compound  symmetry  system  method  remark  result
CaCoPt4AuSn  P4/mmm  (112) surface  r2SCAN  on (112), O next to Ca, H to Pt  dissociation barrier of adsorbed H$_{2}$O (r2SCAN) 0.71 eV; DFT-r2SCAN transition-state energy for bond cleavage in H$_{2}$O -0.14 eV
SbO$_{5}$SF  P2$_{1}$/c, #14  -  HSE06  -  calculated energy gap 3.7 eV
CdP2  P41212  (001) surface  HSE06, as a correction to r2SCAN+rVV10  -  E$_{vac}$ − E$_{VBM}$ (HSE06) 5.00 eV; E$_{vac}$ − E$_{C}$ (HSE06) 2.86 eV
TiLi$_{2}$K$_{2}$O$_{4}$  P2$_{1}$/c, #14  -  HSE06  -  calculated direct band gap 5.95 eV